S (P21/c, #14), under biaxial strain of -3.6% in the (100) plane by rev-vdW-DF2 → calculated E_g (direct) 2.115 eV
Ga3AuZr2 (R-3m, #166), under biaxial strain of +2.4% in the (11-20) plane by MGGAC → electronic DOS in a window of about ±0.2 eV centered on the Fermi energy 0.504 states/eV per atom